* orthorhombic RbAuS(0 1 0) surface (Cmcm, orthorhombic): r²SCAN+rVV10 surface energy 0.37 J/m2
* tetragonal Mn3Co4Ge(0 0 1) surface (I4/mmm, tetragonal): r2SCAN surface energy 2.00 J/m2